Computed values

gaseous GeMe3(NSi2H6), name: (disilylamino)trimethylgermane
functional: binary-encounter-Bethe (BEB) theory on Hartree-Fock orbitals with an ωB97M-V threshold
remark: not checked against measurements
total electron-impact ionization cross section Q_ion(70 eV): 21.7 Å²
total electron-impact ionization cross section Q_ion(100 eV): 20.8 Å²
total electron-impact ionization cross section Q_ion(200 eV): 16.0 Å²
total electron-impact ionization cross section Q_ion(500 eV): 9.14 Å²
total electron-impact ionization cross section Q_ion(1000 eV): 5.47 Å²

gaseous WOCl4(OH2), name: aquatetrachlorooxotungsten
functional: ωB97M-V//ωB97X-D3(BJ)
remark: not checked against measurements
first vertical ionization energy: 10.94 eV
adiabatic IP: 9.96 eV
vertical electron affinity: 3.32 eV
adiabatic EA: 3.66 eV
vertical detachment energy of the anion: 3.96 eV

amorphous Al2O3 with 7.2 OH per nm², reaction O-H* + WF6 → O-WF5* + HF, 1.11 nm² cell, gas at 10 Pa
functional: transition-state theory on ωB97M-V//r2SCAN+rVV10
remark: not checked against measurements; one patch of a glass that a learned potential made; other bonds change too; the slab has a lower form
E_A (Arrhenius) for volatile product desorption at 250 °C: 0.61 eV
log10(k_des/s⁻¹) of the gaseous product at 250 °C: 9.9

(0001)-oriented α-quartz SiO2 with 2 F in place of each of 2.8 O atoms per nm² of its originally bare, siloxane-bridged surface, reaction O(surface) + F2(g) → 2 F(surface) + 1/2 O2(g), 1.44 nm² cell
functional: RPBE//r2SCAN+rVV10
remark: not checked against measurements; a rebuilt layer, which a real surface needn't reach
integral reaction energy at this coverage, averaged from zero coverage: -4.32 eV

reactant complex of the gas-phase reaction Ru(tmm)(CO)2 + Si(OH)3(Si(OH)3) → Ru(Si(OH)3)2(tmm)(CO)2, singlet; second reactant: a molecular model of an oxygen vacancy, which is an Si-Si bond; surface modeled: silica; tmm: trimethylenemethane
functional: ωB97M-V//ωB97X-D3(BJ)
remark: not checked against measurements
enthalpy change from the free reactants at 298 K: -92.4 kJ mol⁻¹

aqueous half-reaction [Fe(C5H7O2)(H2O)4]²⁺ + e⁻ ⇌ [Fe(C5H7O2)(H2O)4]⁺, ligand, in any protonation state: acetylacetonate
functional: ωB97M-V/C-PCM//B3LYP-D4 with no outer waters and a literature proton hydration energy
remark: the same calculation in ωB97M-V/SMD missed its lab check
standard electrode potential relative to the standard hydrogen electrode (SHE): 1.58 V

melt-quenched amorphous InGaZnO4 (quench rate 270 K/ps), O atom (neighbours Ga at 1.85 Å (which has 4 O), Ga at 1.87 Å (3 O), Zn at 1.99 Å (4 O); 2.69 Å from the defect) at an O vacancy (charge +1; the missing O was bonded to 1 In, 1 Ga and 2 Zn; nearest metals Ga at 1.8 Å, In at 2.1 Å, Zn at 2.3 Å, Zn at 2.5 Å and In at 3.6 Å)
functional: r2SCAN
remark: not checked against measurements; a learned potential made the glass; this form is never the stable one in HSE06
isotropic ¹⁷O hyperfine constant a_iso: -42.6 MHz
¹⁷O hyperfine coupling A_xx (smallest-magnitude principal value): -34.5 MHz
¹⁷O hyperfine coupling A_yy (intermediate-magnitude principal value): -34.7 MHz
oxygen-17 principal hyperfine parameter A of largest magnitude: -58.7 MHz

wurtzite GaN with Lu on 16.7% of the cation sites, (0001) film at -3% biaxial strain, one quasi-random Ga40Lu8N48 cell, single domain
functional: r2SCAN+rVV10
remark: not checked against measurements
elastic stiffness C11: 337 GPa
elastic stiffness C12: 167 GPa
elastic stiffness C13: 128 GPa
elastic stiffness C33: 360 GPa
elastic stiffness C44: 67 GPa

solid Cd(C11H22N2PSSe)2 (C11H22N2PSSe has SMILES CC(C)P(=S)(N=C([Se-])N1CCCC1)C(C)C), molecular crystal, space group P-1, 2 formula units per primitive cell, an ordered model of a disordered crystal
functional: rev-vdW-DF2
mean Cd-S bond length: 2.571 angstrom
mean Cd-Se bond length: 2.645 angstrom
intermolecular d_min(H···H): 2.15 angstrom
shortest intermolecular S···H distance: 2.84 angstrom
shortest intermolecular C···H distance: 2.77 angstrom
shortest intermolecular Cd···C distance: 4.01 angstrom

fcc Ag(111) / fcc Rh(111) interface, listed from the bottom up, matched at 13:16 surface cells, strained by up to 1.4%, each crystal's close-packed rows turned from the last one's by 14°
functional: PBEsol
remark: the same calculation in r2SCAN missed its lab check; an idealized interface
adhesion work of Rh atop Ag: 2.53 J/m2

beta-Ga2O3 in C2/m, N on O's site, charge +2, spin 1/2, on the O site with 3 Ga at a mean 1.91 Å, about C1 symmetry, nucleus: Ga with 4 O at 1.79 to 1.96 Å, 2.8 Å from the atom with the most spin
functional: r2SCAN on HSE06 geometries
remark: the isotropic part lacks core polarization; in a test radical the isotropic part was over 25% off the all-electron value
Fermi contact term for ⁶⁹Ga: -16.3 MHz
axial hyperfine coupling constant b of ⁶⁹Ga (with A∥ = a + 2b): 1.09 MHz

o-hafnium dioxide in Pca21, defect pair of an O-site vacancy and Al substituting for Hf (V_O–Al_Hf), in its lowest form at each charge
functional: DD-r2SCAN
remark: not checked against measurements
transition level ε(0/-1) measured from the VBM: 4.91 eV
rate of change with pressure of E_T − E_V for the (0/-1) level: 7 meV/GPa
linear pressure coefficient of E_CBM − ε(0/-1): 4 meV/GPa

amorphous Si3N4 with 4.3×10¹⁴ cm⁻² NH2 and 4.3×10¹⁴ cm⁻² NH, reaction N-H* + Ru(EtCp)2 → N-Ru(EtCp)* + EtCpH (Ru(EtCp)2 = bis(ethylcyclopentadienyl)ruthenium) at a full inhibitor layer of dichlorodimethylsilane (bound by SiMe2Cl2 + H* → SiC2H6Cl* + HCl; 2.6 per nm²), 1.16 nm² cell, gas at 10 Pa
functional: transition-state theory on optB88-vdW//r2SCAN+rVV10
remark: not checked against measurements; a higher saddle may lie on the way; an unconfirmed saddle; its edge-sharing tetrahedra may be unusually reactive; one patch of a glass that a learned potential made; the slab has a lower form; with estimated vibrations
activation energy of the reaction from the adsorbed state, from the local Arrhenius slope at 250 °C: 3.97 eV
log10[k(250 °C)/s⁻¹] for the adsorbed precursor state reacting: -25.3
log10 k_r (reverse reaction, k_r in s⁻¹) at 250 °C: 11.1
log10 of the reaction probability at 250 °C: -34.0

(Ca, Si)-codoped w-AlN with Ca on 8.33% and Si on 8.33% of cation sites, stress-free, one quasi-random Al40Ca4Si4N48 cell, single domain
functional: LDA
remark: not checked against measurements
elastic stiffness C11: 347 GPa
elastic stiffness C12: 136 GPa
elastic stiffness C13: 116 GPa
elastic stiffness C33: 321 GPa
elastic stiffness C44: 99 GPa

clean bixbyite In2O3(111), ligand transfer O* + TiF4 → O-TiF3* + F*, which hands F to a top In atom (originally bonded to 5 O), 1.78 nm² cell
functional: r2SCAN+rVV10
remark: not checked against measurements; a higher saddle may lie on the way; the ligand ends on another atom
E(TS) − E(adsorbed state): 0.50 eV
transition state energy with respect to the separated reactants: -1.45 eV
E_a,rev: 0.11 eV

HfZrO4 in Pc, vacancy of Hf next to a vacancy of O, polar orthorhombic phase, Hf and Zr in alternate (001) planes, charge -1, spin 1/2, on the O site with 2 Hf and 1 Zr at a mean 2.11 Å, about C1 symmetry, nucleus: Hf with 7 O at 2.06 to 2.25 Å, 3.82 Å from the atom with the most spin
functional: PBEsol on HSE06 geometries
remark: this charge is never the stable one
Voronoi spin population of the atom: 0.004 electrons

gaseous PCl2(OEt), name: dichloro(ethoxy)phosphine
functional: PBE0-D3(BJ)//ωB97X-D3(BJ)
remark: not checked against measurements
first vertical ionization energy: 9.92 eV
adiabatic IP: 9.03 eV
adiabatic EA: 0.89 eV
vertical detachment energy of the anion: 3.13 eV

gas-phase dissociative ionization e⁻ + BCl2(NHMe) → BCl(NHMe) + Cl⁺ + 2 e⁻
functional: PBE0-D3(BJ)//ωB97X-D3(BJ)
remark: not checked against measurements
thermochemical reaction threshold ΔE(0 K): 18.09 eV

wet-etch step in which aqueous Cl⁻ breaks the Ta-O bond of the Ta2O5 cluster model TaO(OH)2-OTaO(OH)2, 3 further explicit waters, etchant at 1 mol/L, a path on which the metal first binds the new group
functional: ωB97M-V/C-PCM//B3LYP-D4
remark: this method missed its lab check; includes the metal's uptake of water; the metal may hold too few waters; forms with a further bridge, which can be much lower, were left out
free energy of the pre-reaction complex with respect to the isolated reactants at 25 °C: -117.8 kJ mol⁻¹
first transition-state free energy referenced to the reactants at infinite separation (tantalum–chlorine bond formation, 25 °C): -91.2 kJ mol⁻¹
Gibbs free energy of the intermediate (bond intact, new non-water ligand on the metal) relative to the separated reactants at 25 °C: -107.7 kJ mol⁻¹
Gibbs free energy of TS2 (Ta–O bond cleavage) relative to the separated reactants at 25 °C: -51.9 kJ mol⁻¹
free energy of the product complex with respect to the isolated reactants at 25 °C: -64.5 kJ mol⁻¹

gas-phase dissociation Rh(MeCp)(C4H6) → Rh(MeCp) + 1,3-C4H6, ligand: butadiene
functional: B2GP-PLYP-D3(BJ)//ωB97X-D3(BJ)
remark: not checked against measurements
0 K bond dissociation energy: 3.84 eV

the reaction H2* → 2 H* on Si-terminated PtSi(011) (axes b < a < c)
functional: optB88-vdW//rev-vdW-DF2
remark: not checked against measurements
surface reaction energy ΔE, each adsorbate in its own cell: -1.20 eV

H-covered 4H-SiC(0001) with bilayer steps, reaction NH2(g) + H* → NH3(g) (abstraction by a radical) at a surface C atom at a step's edge, 2.62 nm² cell
functional: rev-vdW-DF2//r2SCAN+rVV10
remark: r2SCAN+rVV10 missed its lab check on barriers
barrier height referenced to the adsorbed state: 0.10 eV
E_TS relative to separated reactants: -0.11 eV
ΔE‡_rev (adsorbed products): 0.62 eV
energetic span δE, max(E_j − E_i) with state j after state i, desorption included: 0.24 eV

reaction Ti(CH3)Cl3* + SiCl3* → Ti(CH3)Cl2* + SiCl4* on the Si-terminated C54-TiSi2(111) surface
functional: harmonic transition-state theory on RPBE//rev-vdW-DF2
remark: a pose that displaces a surface atom is lower; only an estimate, as no saddle converged
log10 k_b (s⁻¹ per site, unit coverages) at 300 °C: 3.3

gaseous CoF2, name: cobalt difluoride
functional: r2SCAN-D4//ωB97X-D3(BJ)
remark: not checked against measurements
first vertical ionization energy: 10.70 eV
adiabatic IP: 10.52 eV
vertical electron affinity: 2.09 eV
adiabatic EA: 2.10 eV
vertical detachment energy of the anion: 2.26 eV